{"formula": "Na2TaVS4", "sg": "P-6", "xc": "r²SCAN", "remark": "doubtful: two programs disagree under PBEsol", "extinction coefficient κ (λ = 589 nm)": 2.046}